Simulation summary

[r2SCAN with the gap of HSE06, with independent particles] Ti3SnO8 (Immm): extinction coefficient k of the film at 633 nm = 0.00, optical constant n of the film at a wavelength of 633 nm = 2.39
[r2SCAN with the gap of HSE06, with independent particles] Bi2MoO6 (Aea2): extinction coefficient k of the film at 633 nm = 0.00, optical constant n of the film at a wavelength of 633 nm = 2.40
[r2SCAN with the gap of HSE06, with independent particles] TiSn2GeO6 (R3m): extinction coefficient k of the film at 633 nm = 0.00, optical constant n of the film at a wavelength of 633 nm = 2.60
[r2SCAN with the gap of HSE06, with independent particles] Cd3SiP2S2 (P-4m2): extinction coefficient k of the film at 633 nm = 0.06, optical constant n of the film at a wavelength of 633 nm = 2.76
[r2SCAN with the gap of HSE06, with independent particles] SrHg3Ti4O12 (R-3): extinction coefficient k of the film at 633 nm = 0.00, optical constant n of the film at a wavelength of 633 nm = 2.52
[r2SCAN+rVV10 with the gap of HSE06, with independent particles] rhombohedral perovskite mercury titanate (R-3c): extinction coefficient k of the film at 633 nm = 0.00, optical constant n of the film at a wavelength of 633 nm = 2.69
[r2SCAN with the gap of HSE06, with independent particles] rutile titanium dioxide (P4_2/mnm): extinction coefficient k of the film at 633 nm = 0.00, optical constant n of the film at a wavelength of 633 nm = 2.55
[r2SCAN+rVV10 with the gap of HSE06, with independent particles] Bi2HgO4 (C2/m): extinction coefficient k of the film at 633 nm = 0.00, optical constant n of the film at a wavelength of 633 nm = 2.49